{"compound": "Te2Se", "space_group": "R3m", "system": "(0001) in-plane biaxial strain of -1.2%", "method": "rev-vdW-DF2", "volume [Å³ per atom]": 30.2}
{"compound": "Mg2C", "space_group": "Fm-3m", "method": "HSE06 hybrid DFT", "volume [Å³ per atom]": 13.2}
{"compound": "PtAu3Cu2Al10", "space_group": "Amm2", "method": "EAM (force field)", "remark": "doubtful: it relaxed to a cell whose proportions differ from the given one's by over 8%", "volume [Å³ per atom]": 16.0}
{"compound": "Ta6O", "space_group": "C2/m", "system": "pressurized to 6 GPa", "method": "PET-MAD-S 1.6 (machine-learned potential)", "volume [Å³ per atom]": 15.8}